- an O dangling bond (backed by one Si) near the interface of SiO2 on Si(001) (model 3), 5.4 Å into the amorphous SiO2 from interface 1: HISS (remark: one site in one model; the same calculation in HSE06 missed its lab check) defect level (0/-1) above E_V of silicon 0.18 eV